compound	symmetry	system	method	remark	result
Cu2AsCl	P3m1	(11-20) surface, 10.0 Å film	PBEsol	doubtful	density of states N(E) averaged over approximately E_F ± 0.2 eV 0.354 states/eV per atom
PtSiS	Pca21	(100) surface, 5.8 Å film	HSE06	doubtful	theoretical min. direct gap 2.548 eV
YTaN2O	Pmc21	-	r2SCAN	-	bulk modulus K 183 GPa
Zn2SSe	Pmc21	neutral Se vacancy (site 2 of 2), 32-atom cell, from the pure elements	PBEsol+D3(BJ)	doubtful: it includes the strain energy of another functional's geometry	E_f 3.50 eV
Ba2Pt3PdGa4	C222	neutral Ga vacancy (site 2 of 3), 30-atom cell	r2SCAN+SOC	-	density of states N(E) averaged over approximately E_F ± 0.4 eV 0.483 states/eV per atom
TiCu3S4	P-43m	neutral titanium vacancy, 32-atom supercell, referenced to the pure elements	PET-OMat-S (machine-learned potential)	-	E_f 5.93 eV
CuGe2As3	Imm2	(100) surface, 5.9 Å film	HSE06	-	work function φ 5.17 eV
NbNiSn	F-43m	(110) surface, 12.6 Å film	r2SCAN	-	average nearest-neighbor distance ⟨d_NN⟩ 2.532 Å; separation of the film's two opposite outermost atomic planes 11.06 Å; minimum interatomic distance 2.404 Å
Mg9In2Al	P4/mmm	substitutional cadmium impurity at the magnesium site (site 1 of 4), 1 out of 36	r2SCAN	-	lattice parameter along the a axis 4.441 Å; c-axis length 13.19 Å; average distance from the impurity site to the 12 nearest atoms 3.084 Å; change in cell volume per atom -0.204 %
MgVO3(010) surface	Cmcm	20.3 Å thick	LDA	-	theoretical band gap E_g 0.46 eV
Ba4MgZn3Ge4	Imm2	-	SevenNet-0 (machine-learned potential)	-	mean atomic volume 29.2 A^3/atom
Sn2GeSiO8	C2	substitutional antimony impurity at the tin site, 1 out of 4	PBEsol	-	substitution energy 1.38 eV